## sapphire (Al2O3), C-for-O substitution next to Cu in an interstitial position (C_O–Cu_i), ground-state configuration in each charge state
hybrid DFT (HSE06) results
remark: not checked against measurements
hydrostatic strain-induced shift in formation energy for charge state q = -1 at ΔV/V = -1.5%, with EF at the valence band maximum: 445 meV
hydrostatic strain-induced shift in formation energy for charge state q = -1 at ΔV/V = +1.5%, with EF at the valence band maximum: -437 meV
formation enthalpy change of the defect in charge state -1 with -2% equibiaxial strain in the (001) plane, Fermi energy at the valence-band edge: 685 meV
formation enthalpy change of the defect in charge state -1 with +2% equibiaxial strain in the (001) plane, Fermi energy at the valence-band edge: -897 meV
change in defect formation energy at -1% strain under uniaxial stress along [100] for charge state -1, most favorable orientation, Fermi level at the VBM: 105 meV
change in defect formation energy at +1% strain under uniaxial stress along [100] for charge state -1, most favorable orientation, Fermi level at the VBM: -178 meV

## HfO2 (space group Pca21), Y on Hf's site next to Y on Hf's site, in its lowest form at each charge
hybrid DFT (HSE06) results
remark: not checked against measurements
change in defect formation energy at -1.5% volumetric strain under hydrostatic deformation, charge state 0: 384 meV
change in defect formation energy at +1.5% volumetric strain under hydrostatic deformation, charge state 0: -374 meV
change in defect formation energy at -2% biaxial strain in the (001) plane for charge state 0: 635 meV
change in defect formation energy at +2% biaxial strain in the (001) plane for charge state 0: -607 meV
change in defect formation energy at -1% strain under uniaxial stress along [100], charge state 0: 57 meV
change in defect formation energy at +1% strain under uniaxial stress along [100], charge state 0: -59 meV

## 4H-SiC, B-for-Si substitution next to C on the Si site (B_Si–C_Si), ground-state configuration in each charge state
hybrid DFT (HSE06) results
remark: not checked against measurements
change in defect formation energy at -1.5% volumetric strain under hydrostatic deformation, charge state 0: -301 meV
change in defect formation energy at +1.5% volumetric strain under hydrostatic deformation, charge state 0: 286 meV
change in defect formation energy at -2% biaxial strain in the (001) plane for charge state 0: -721 meV
change in defect formation energy at +2% biaxial strain in the (001) plane for charge state 0: 562 meV
change in defect formation energy at -1% strain under uniaxial stress along [100] for charge state 0, most favorable orientation: -183 meV
change in defect formation energy at +1% strain under uniaxial stress along [100] for charge state 0, most favorable orientation: 67 meV

## beta-Ga2O3, C-for-O substitution next to interstitial Ga (C_O–Ga_i), ground-state configuration in each charge state
hybrid DFT (HSE06) results
remark: not checked against measurements
hydrostatic strain-induced shift in formation energy for charge state q = +3 at ΔV/V = -1.5%, with EF at the valence band maximum: 364 meV
hydrostatic strain-induced shift in formation energy for charge state q = +3 at ΔV/V = +1.5%, with EF at the valence band maximum: -358 meV
formation enthalpy change of the defect in charge state +3 with -2% equibiaxial strain in the (001) plane, Fermi energy at the valence-band edge: 874 meV
formation enthalpy change of the defect in charge state +3 with +2% equibiaxial strain in the (001) plane, Fermi energy at the valence-band edge: -607 meV
formation energy relative to the unstrained crystal at -1% strain under [100] uniaxial stress, charge +3, Fermi energy at the valence band edge: 123 meV
formation energy relative to the unstrained crystal at +1% strain under [100] uniaxial stress, charge +3, Fermi energy at the valence band edge: -132 meV